- cubic In1 Te1 (Fm3̄m): revTPSS (remark: the same as without the splitting, since it is a metal in revTPSS) highest phonon at Γ with LO-TO splitting 88.1 cm⁻¹